DFT results

formula, symmetry, system, theory, remark, theoretical bandgap [eV], experimental value
Ba2ThAg2Se5, "C2/m, No. 12", "(100) surface plane, 6.3 Å film", HSE03, -, 1.0, -
Ca2ScOsO6, P21/c, "(010) surface, 11.2 Å film", HSE06 hybrid DFT, not the ground state, 2.0, -
InGa3Al2N6, "R3, No. 146", -, DFT-LDA, -, 2.1, -
Nb2VC2, "C2/m, No. 12", "(001) surface plane, 16.5 Å film", v2-sregTM, -, 0.0, -
W2AlGe3, "Amm2, No. 38", -, TM, -, 0.0, -
Fe2Pd8Sb, C2/m, "(100) surface, 13.3 Å film", DFT (PBEsol), -, 0.0, -
CuPbAsO4, "P-1, No. 2", "(010) surface plane, 11.4 Å film", DFT (PBEsol), -, 2.0, -
Ag3Sn, "I4/mmm, No. 139", "(100) surface plane, 8.4 Å film", MS0, -, 0.0, "bulk Ag3Sn (Pmmn): band gap 0 eV (a metal, no gap)"